DFT results

Sr3Rh7Zn2 (R-3m) by r2SCAN => elastic constant (C11) 188 GPa, elastic constant (C12) 96.9 GPa, elastic constant (C13) 84.4 GPa, elastic constant (C33) 212 GPa, elastic constant (C44) 44.3 GPa, elastic constant (C14) 7.9 GPa
Ti₄VCo₅ (P4/mmm) by r2SCAN => field gradient Vzz (V) -0.18 ×10²¹ V/m², field gradient's asymmetry (V) 0.00, quadrupole coupling size (V) 0.225 MHz, highest NQR line (V) 0.048 MHz
Zr₃PdZn₂ (P4mm) by r2SCAN => states at the Fermi level 0.69 per eV per atom
Hf₂Fe (I4/mcm) by r2SCAN => net moment 0.00 μB per atom
CoSbS (P213) by r2SCAN shifted to the HSE06 gap => direct absorption at 589 nm 24 per μm, efficiency of an ideal solar cell 0.5 μm thick by direct absorption 26.1 %
Pt₃Cd₂Ga (R3̄m) by r2SCAN => plasma frequency 4.30 eV, rms Fermi velocity 7.23 ×10⁵ m/s, resistivity times mean free path 20.0 ×10⁻¹⁶ Ω m², lowest plasma frequency 3.50 eV, highest plasma frequency 5.56 eV, resistivity times mean free path along best axis 12.3 ×10⁻¹⁶ Ω m²
CoNiRh (Imm2) by r2SCAN => electrons per atom (filled shells, Co 3d) 7.6, band centre from the Fermi level (filled shells, Co 3d) -2.93 eV, electrons per atom (filled shells, Ni 3d) 8.8, band centre from the Fermi level (filled shells, Ni 3d) -2.20 eV, electrons per atom (filled shells, Rh 4d) 8.4, band centre from the Fermi level (filled shells, Rh 4d) -3.10 eV
YPd₈Ag₂ (C2/m) by r2SCAN => resistivity times mean free path along worst axis 21.8 ×10⁻¹⁶ Ω m²
Sc₆Ag₅Ga (Cmmm) by r2SCAN => width of hyperbolic range 0.00 eV, mean interband ε2 from 800 to 2500 nm 21
κ-Hf₉Re₄B by r2SCAN => mean Bader charge (Hf) 1.03 e, mean Bader charge (Re) -1.73 e, mean Bader charge (B) -2.32 e
ScZrTi₂Sb₂ (I4mm) by r2SCAN => log moment slope with log volume 1.52, hydrostatic bulk modulus 106 GPa
Co₄Ga₃Al (P4/mmm) by r2SCAN => states at the Fermi level 0.30 per eV per atom
Ba₂Y(BO₃)₂Cl (P2₁/m) by r2SCAN => volume 16.0 Å³ per atom
Ca₃La₂ (R3̄m) by r2SCAN => net moment 0.00 μB per atom
C₆H₄O₂NBr (P1̄) by r2SCAN+rVV10 => electrons per atom (filled shells, N 2p) 2.0, band centre from the valence band top (filled shells, N 2p) -7.66 eV, electrons per atom (filled shells, Br 4p) 5.0, band centre from the valence band top (filled shells, Br 4p) -1.81 eV
MgZrZn (I4mm) by r2SCAN => volume 19.4 Å³ per atom